DFT results

[PET-OMat-S (machine-learned potential)] Sc4Au2AgGa (R-3m), (11-20) surface, 4.7 Å film: surface energy σ = 1.0 J/m²
[HSE06 hybrid DFT] vanadium monoxide (P4/nmm, no. 129), (001) surface plane, film thickness 13.4 Å (remark: doubtful: it includes the strain energy of another functional's geometry): surface energy σ = -2.5 J/m²